DFT results

solid MnCl₂ [R-3m], etch reaction MnCl2(s) + CH3CN(g) → MnCl2(CH3CN)(g) / HSE06-D3(BJ)//r2SCAN+rVV10 (remark: only r2SCAN+rVV10 has a lab check's verdict) / energy change of the overall reaction per etched atom 1.55 eV
(110)-oriented α-PdCl₂, reaction Pd* + 2 Cl* + 2 N2H4(g) → Pd vacancy + PdCl2(N2H4)2(g) at a top Pd atom (originally bonded to 4 Cl), 1.55 nm² cell / rev-vdW-DF2//r2SCAN+rVV10 (remark: not checked against measurements) / energy change of the overall reaction per etched atom 0.69 eV
solid ZrF₄ [C2/c], etch reaction ZrF4(s) + 3 Htfac(g) → ZrF(tfac)3(g) + 3 HF(g) (tfac = trifluoroacetylacetonate) / ωB97M-V//r2SCAN+rVV10 (remark: only r2SCAN+rVV10 has a lab check's verdict) / energy change of the overall reaction per etched atom 2.06 eV
solid InF₃ [R-3c], etch reaction InF3(s) + 2 iPrOH(g) → InF(OiPr)2(g) + 2 HF(g) / HSE06-D3(BJ)//r2SCAN+rVV10 (remark: only r2SCAN+rVV10 has a lab check's verdict) / energy change of the overall reaction per etched atom 3.74 eV
fluorinated rutile SnO₂(110) surface with F coverage of 9.3 nm⁻², reaction Sn* + 4 F* + 2 SiI4(g) → Sn vacancy + SnF2I2(g) + 2 SiFI3(g) at a top Sn atom (originally bonded to 5 O and 1 F), 1.29 nm² cell / r2SCAN+rVV10 (remark: this method missed its lab check on which materials etch; sensitive to the slab's thickness) / energy change of the overall reaction per etched atom 3.42 eV
adsorbate-free CuO(111), reaction Cu* + 2 HCl(g) + 2 PMe3(g) → Cu vacancy holding 2 H + CuCl2(PMe3)2(g) at a top Cu atom (originally bonded to 3 O), 1.39 nm² cell / rev-vdW-DF2//r2SCAN+rVV10 (remark: not checked against measurements; another spin state is close in energy; its electronic state is in doubt; r2SCAN+rVV10 distorts this crystal's cell) / energy change of the overall reaction per etched atom -2.93 eV
solid CuCl₂ [C2/m], etch reaction CuCl2(s) + Hdmae(g) → CuCl(dmae)(g) + HCl(g) (dmae = 2-dimethylaminoethoxide) / r2SCAN+rVV10 / energy change of the overall reaction per etched atom 1.68 eV
solid BaF₂ [Fm-3m], etch reaction BaF2(s) + 2 CO(g) → BaF2(CO)2(g) / rev-vdW-DF2//r2SCAN+rVV10 (remark: only r2SCAN+rVV10 has a lab check's verdict) / energy change of the overall reaction per etched atom 3.23 eV
FeF3(01-12) at its fivefold site, reaction Fe* + 3 F* + Hacac(g) → Fe vacancy + FeF2(acac)(g) + HF(g) at a top Fe atom (originally bonded to 5 F), 1.33 nm² cell / r2SCAN+rVV10 (remark: this method missed its lab check on which materials etch) / energy change of the overall reaction per etched atom 3.87 eV
ScF3(100) at its fivefold site, reaction Sc* + 3 F* + iPrOH(g) → Sc vacancy + ScF2(OiPr)(g) + HF(g) at a top Sc atom (originally bonded to 5 F), 1.62 nm² cell / ωB97M-V//r2SCAN+rVV10 (remark: r2SCAN+rVV10 missed its lab check on which materials etch; includes a rearrangement of the surface; the vacancy's form may be peculiar to r2SCAN+rVV10) / energy change of the overall reaction per etched atom 5.93 eV
clean β-Ga₂O₃(010), reaction Ga* + 3 Hdmae(g) → Ga vacancy holding 3 H + Ga(dmae)3(g) (dmae = 2-dimethylaminoethoxide) at a top Ga atom (originally bonded to 3 O), 1.37 nm² cell / ωB97M-V//r2SCAN+rVV10 (remark: r2SCAN+rVV10 missed its lab check on which materials etch; the surface is metastable, as it has a lower form) / energy change of the overall reaction per etched atom -3.51 eV
AlF₃/α-AlF₃(011̄2) with one AlF₃ unit added, reaction Al* + 3 F* + 2 Hacnac(g) → AlF(acnac)2(g) + 2 HF(g) (acnac = 4-iminopent-2-en-2-olate) at the added Al atom (originally bonded to 5 F), 1.92 nm² cell / r2SCAN+rVV10 (remark: this method missed its lab check on which materials etch) / energy change of the overall reaction per etched atom 2.61 eV